Calculated properties

Compound & Symmetry & Theory & Remark & Bulk modulus [GPa] \\
\hline
rhombohedral LaCl2I & No. 166 & HSE06+D3(BJ) & - & 32 \\
orthorhombic InB4P5 & No. 44 & SevenNet-0 (machine-learned potential) & - & 120 \\
Mg4IrAgGe2 & P-6m2 & MACE-MPA-0 (machine-learned potential) & - & 73 \\
orthorhombic LuPtSi & No. 62 & DFT (PBEsol) & - & 155 \\
rhombohedral CuGeAsTe & No. 160 & SevenNet-0 (machine-learned potential) & - & 53 \\
orthorhombic TiV2RuN2 & No. 44 & DFT (PBEsol) & - & 236 \\
tetragonal Ta2NbVN4 & No. 99 & MACE-MPA-0 (machine-learned potential) & not the ground state & 306 \\
Mg2CdNi3Zn2 & Immm & HSE06 hybrid DFT & - & 98 \\